Computed values

- Ca4O3 (R-3m), at 4 GPa: r2SCAN theoretical band-gap energy 0.00 eV
- trigonal Br2 Ge1 La2 (No. 164), on the lattice of La2SiBr2: GW (G0W0@HSE06) theoretical E_g (direct) 0.904 eV
- orthorhombic Cr1 Cu1 O4 (No. 63), +1.6% uniaxial strain along [100], other dimensions held: r2SCAN net magnetization 0.17 μ_B/atom
- triclinic ordered MgSn₀.₇₅Ge₀.₂₅As₂ (No. 1), +2% uniaxial strain along [001]: LC-ωPBE theoretical band-gap energy 5.76 eV